Crystal & Space group & Case & Method & Remark & Result \\
\hline
removal of one bromine atom from an isolated SiHF$_2$Br molecule to leave SiHF$_2$ & - & - & PBE0-D3(BJ)//ωB97X-D3(BJ) & not checked against measurements & dissociation energy at 0 K 4.14 eV \\
clean Rh(111) single-crystal surface & - & ordered monolayer of the thiol C8H18S (R-SH → RS* + ½ H2, R = octyl) & r²SCAN+rVV10 on rev-vdW-DF2 geometries & not checked against measurements; a small difference, which magnifies errors & grafting energy per additional molecule between grafting densities of 4.02 and 4.60 nm⁻² (negative = favourable) -2.2 eV; grafting energy per additional molecule between grafting densities of 4.60 and 5.36 nm⁻² (negative = favourable) -1.6 eV \\
(101) surface of α-cristobalite SiO$_2$ with a single-silanol density of 4.9 nm⁻² & - & etch step (*O)2HfF2 + HCl(g) → (*O)HfClF2···*OH (HCl adding across the Hf-O back bond; once the site has reacted with 1 HF; Hf in place of the reacting Si atom; the site also has a dative bond to *OH), in-plane cell area of 1.63 nm² & transition-state theory on HSE06-D3(BJ)//r²SCAN+rVV10 & r2SCAN+rVV10 missed its lab check on barriers & log₁₀[r(1 Torr, 250 °C)/s⁻¹] for reaction from the gas phase (r per free site) 4.3; log₁₀[r(1 Torr, 600 °C)/s⁻¹] for reaction from the gas phase (r per free site) 3.7; log10 of the rate constant in s⁻¹ for reaction from the adsorbed state at 25 °C 10.0; log10 of the rate constant in s⁻¹ for reaction from the adsorbed state at 250 °C 11.0; log10 of the rate constant in s⁻¹ for reaction from the adsorbed state at 600 °C 11.6 \\
a-InGaZnO$_4$ & - & O atom (neighbours Zn at 1.99 Å (which has 4 O), In at 2.01 Å (5 O), In at 2.18 Å (6 O); 3.32 Å from the defect) at an O vacancy (charge 0; the missing O was bonded to 1 In and 3 Zn; nearest metals Zn at 1.6 Å, In at 1.7 Å, Zn at 1.8 Å, Zn at 2.8 Å and Zn at 3.3 Å) & LAK on r²SCAN geometries & such values missed their lab check; a learned potential made the glass; includes a lasting rearrangement of the glass & ¹⁷O C_Q 3.25 MHz; asymmetry η$_Q$ of the quadrupole coupling tensor 0.62 \\
antipolar orthorhombic (Pbca) Hf0.5Zr0.5O2 with Ca on 3.12% of the cation sites, compensating vacancies on 1.56% of the O sites and uncompensated vacancies on 1.56% of the O sites & - & stress-free, one quasi-random Zr16Hf15CaO62 cell & DFT (LDA) & not checked against measurements & shortest lattice parameter of the pseudocubic cell 4.975 Å; middle pseudocubic lattice parameter 5.038 Å; largest pseudocubic lattice parameter 5.194 Å \\
monoclinic ZrO$_2$ & P2$_1$/c, no. 14 & C-Ge pair ($\mathrm{C_{O}}$–$\mathrm{Ge_{Zr}}$), charge +2, on the O site with 3 Zr at 2.05 to 2.16 Å, atom: Ge with 3 O at 1.90 to 2.27 Å and 1 C at 1.94 Å, part of the defect & HSE06 ΔSCF on r²SCAN geometries & such values missed their lab check & Ge 2p BE shift referenced to the germanium-on-zirconium defect with charge 0 -0.86 eV \\
TiN(111), with a full layer of O in the places of the next N, and H on one O in three, carrying the product of O-H* + RuO4 → O* and (RuO4·H)* & - & reaction RuO3(OH)* + H2 → (RuO3(OH)·H2)* (with its H-H bond parted), 0.93 nm² cell & rev-vdW-DF2//r²SCAN+rVV10 & not checked against measurements; other bonds change too; the path was followed in a higher electronic state; the reference surface relaxed to a lower form & transition-state energy relative to the separated reactants 0.63 eV \\
unpassivated silicon (100) in the p(2×2) tilted-dimer structure & - & surface Si atom (bonded to 3 Si, and to C of the adsorbate; 0.5 Å below the adsorbate-free surface's top heavy atom) beside intact adsorbed Mo(CO)6, adsorbed at an areal density of 0.85/nm² & PBEsol ΔSCF on r²SCAN+rVV10 geometries & its lab check passed, but had no case like this; at best metastable, as a reacted form is lower & E$_B$(Si 2p3/2) (adsorbate-free surface E$_{vac}$ = 0, calibrated to one experimental line) 104.34 eV; Si 2p3/2 chemical shift referenced to the substrate's own Si 2p3/2 line 0.00 eV \\
CH$_3$CH$_2$CH$_2$CH$_2$(a) → CH$_3$CH$_2$CH$_2$CH(a) + H(a) on the Ru(10$\bar{1}$1) facet & - & - & rev-vdW-DF2 & not checked against measurements & Δ$_r$E for separately adsorbed species -0.43 eV \\
cubic diamond (C) & - & C-C pair ($\mathrm{C_{i}}$–$\mathrm{C_{i}}$), charge +1, C2h symmetry, local vibrational mode: the 2nd highest of 5 found about its light atoms, shared by the defect's C and C & DFT (r2SCAN) & the defect has a further local mode, which wasn't calculated & vibration angle from a ⟨111⟩ direction for the other defect C atom 4 ° \\
the reaction SiCH3* → CH3* + Si* on Al-terminated θ-CuAl2(001) & - & - & RPBE//rev-vdW-DF2 & - & E$_a$ from the adsorbed reactant 0.98 eV \\
gas-phase dissociative electron attachment e⁻ + SnEtCl2 → SnEtCl⁻ + Cl & - & - & CCSD(T)//ωB97X-D3(BJ) & not checked against measurements & thermochemical onset at 0 K 1.30 eV \\